[HSE06 + Boltzmann transport with a constant mean free path] LuPtSn [P-62m, No. 189], r2SCAN structure (remark: the same calculation in r2SCAN missed its lab check; so anisotropic that a polycrystal's value can lie far from the mean): ordinary low-field Hall coefficient R_H for B ∥ a at 295 K (negative for electrons) = 3.62 ×10⁻¹⁰ m³/C, normal Hall coefficient at 295 K in a weak magnetic field parallel to c (negative for n-type conduction) = 29.9 ×10⁻¹⁰ m³/C, ordinary Hall effect (OHE) coefficient averaged over orientations at 295 K (weak field, negative for electrons) = 12.4 ×10⁻¹⁰ m³/C
[HSE06 + Boltzmann transport with a constant relaxation time] La2Cu2In [P4/mbm, No. 127], r2SCAN structure (remark: the same calculation in r2SCAN missed its lab check on Hall coefficients for a constant mean free path; the mean Hall coefficient's sign depends on the scattering that is assumed): ordinary low-field Hall coefficient R_H for B ∥ a at 295 K (negative for electrons) = -1.56 ×10⁻¹⁰ m³/C, normal Hall coefficient at 295 K in a weak magnetic field parallel to c (negative for n-type conduction) = 0.430 ×10⁻¹⁰ m³/C, ordinary Hall effect (OHE) coefficient averaged over orientations at 295 K (weak field, negative for electrons) = -0.894 ×10⁻¹⁰ m³/C
[RPBE + Boltzmann transport with electron-phonon scattering] SrPtSb [P-6m2, No. 187] (remark: the same calculation in r2SCAN missed its lab check on Hall coefficients for a constant mean free path; without dispersion, so weakly bound layers or chains may lie too far apart; so anisotropic that a polycrystal's value can lie far from the mean): ordinary low-field Hall coefficient R_H for B ∥ a at 295 K (negative for electrons) = 2.59 ×10⁻¹⁰ m³/C, normal Hall coefficient at 295 K in a weak magnetic field parallel to c (negative for n-type conduction) = 5.51 ×10⁻¹⁰ m³/C, ordinary Hall effect (OHE) coefficient averaged over orientations at 295 K (weak field, negative for electrons) = 3.56 ×10⁻¹⁰ m³/C, phonon-limited μ_H at 295 K (from directional averages) = 12 cm2/V·s
[LAK + Boltzmann transport with a constant relaxation time] C14 SrMg2 [P63/mmc], r2SCAN structure (remark: the same calculation in r2SCAN missed its lab check on Hall coefficients for a constant mean free path): ordinary low-field Hall coefficient R_H for B ∥ a at 295 K (negative for electrons) = 8.25 ×10⁻¹⁰ m³/C, normal Hall coefficient at 295 K in a weak magnetic field parallel to c (negative for n-type conduction) = 3.52 ×10⁻¹⁰ m³/C, ordinary Hall effect (OHE) coefficient averaged over orientations at 295 K (weak field, negative for electrons) = 6.67 ×10⁻¹⁰ m³/C
[PBEsol + Boltzmann transport with a constant relaxation time] YAuPb [F-43m], r2SCAN structure (remark: the same calculation in r2SCAN missed its lab check on Hall coefficients for a constant mean free path; its Fermi surface is small, so slight doping could change this greatly; it has a gap, or nearly one, in some functional, so may be no metal; the mean Hall coefficient's sign depends on the scattering that is assumed): ordinary R_H (295 K, B → 0) = -119 ×10⁻¹⁰ m³/C
[LAK + Boltzmann transport with a constant mean free path] C40 TaSi2 [P6222], r2SCAN structure (remark: the same calculation in r2SCAN missed its lab check; the mean Hall coefficient's sign depends on the scattering that is assumed): ordinary low-field Hall coefficient R_H for B ∥ a at 295 K (negative for electrons) = 1.29 ×10⁻¹⁰ m³/C, normal Hall coefficient at 295 K in a weak magnetic field parallel to c (negative for n-type conduction) = 4.82 ×10⁻¹⁰ m³/C, ordinary Hall effect (OHE) coefficient averaged over orientations at 295 K (weak field, negative for electrons) = 2.47 ×10⁻¹⁰ m³/C
[HSE06 + Boltzmann transport with a constant mean free path] Pt3Ga [P4/mbm, No. 127], r2SCAN structure (remark: the same calculation in r2SCAN missed its lab check; the mean Hall coefficient's sign depends on the scattering that is assumed): ordinary low-field Hall coefficient R_H for B ∥ a at 295 K (negative for electrons) = -1.85 ×10⁻¹⁰ m³/C, normal Hall coefficient at 295 K in a weak magnetic field parallel to c (negative for n-type conduction) = -0.035 ×10⁻¹⁰ m³/C, ordinary Hall effect (OHE) coefficient averaged over orientations at 295 K (weak field, negative for electrons) = -1.25 ×10⁻¹⁰ m³/C
[PBEsol + Boltzmann transport with a constant mean free path] CaHgSn [P63mc, No. 186], r2SCAN structure (remark: the same calculation in r2SCAN missed its lab check; a component's sign depends on the scattering that is assumed; so anisotropic that a polycrystal's value can lie far from the mean): ordinary low-field Hall coefficient R_H for B ∥ a at 295 K (negative for electrons) = -39.3 ×10⁻¹⁰ m³/C, normal Hall coefficient at 295 K in a weak magnetic field parallel to c (negative for n-type conduction) = -32.9 ×10⁻¹⁰ m³/C, ordinary Hall effect (OHE) coefficient averaged over orientations at 295 K (weak field, negative for electrons) = -37.2 ×10⁻¹⁰ m³/C
[LAK + Boltzmann transport with a constant mean free path] Ba5Ga5Sn [P-6m2, No. 187], r2SCAN structure (remark: the same calculation in r2SCAN missed its lab check; may not be converged): ordinary low-field Hall coefficient R_H for B ∥ a at 295 K (negative for electrons) = 15.4 ×10⁻¹⁰ m³/C, normal Hall coefficient at 295 K in a weak magnetic field parallel to c (negative for n-type conduction) = -4.09 ×10⁻¹⁰ m³/C, ordinary Hall effect (OHE) coefficient averaged over orientations at 295 K (weak field, negative for electrons) = 8.87 ×10⁻¹⁰ m³/C
[HSE06 + Boltzmann transport with a constant relaxation time] lutetium monosilicide (LuSi) [Cmcm, No. 63], r2SCAN structure, axes c < a < b (remark: the same calculation in r2SCAN missed its lab check on Hall coefficients for a constant mean free path; so anisotropic that a polycrystal's value can lie far from the mean): ordinary low-field Hall coefficient R_H for B ∥ a at 295 K (negative for electrons) = 0.595 ×10⁻¹⁰ m³/C, low-field ordinary Hall constant at 295 K for a field applied along the b direction (positive if hole-like) = 3.74 ×10⁻¹⁰ m³/C, normal Hall coefficient at 295 K in a weak magnetic field parallel to c (negative for n-type conduction) = 6.13 ×10⁻¹⁰ m³/C, ordinary Hall effect (OHE) coefficient averaged over orientations at 295 K (weak field, negative for electrons) = 3.49 ×10⁻¹⁰ m³/C
[PBEsol + Boltzmann transport with a constant mean free path] ScNiGa2 [Cmcm], r2SCAN structure, axes a < c < b (remark: the same calculation in r2SCAN missed its lab check): ordinary low-field Hall coefficient R_H for B ∥ a at 295 K (negative for electrons) = 1.33 ×10⁻¹⁰ m³/C, low-field ordinary Hall constant at 295 K for a field applied along the b direction (positive if hole-like) = 6.43 ×10⁻¹⁰ m³/C, normal Hall coefficient at 295 K in a weak magnetic field parallel to c (negative for n-type conduction) = 2.63 ×10⁻¹⁰ m³/C, ordinary Hall effect (OHE) coefficient averaged over orientations at 295 K (weak field, negative for electrons) = 3.46 ×10⁻¹⁰ m³/C
[PBEsol + Boltzmann transport with a constant mean free path] bcc cesium, r2SCAN structure (remark: the same calculation in r2SCAN missed its lab check): ordinary R_H (295 K, B → 0) = -7.37 ×10⁻¹⁰ m³/C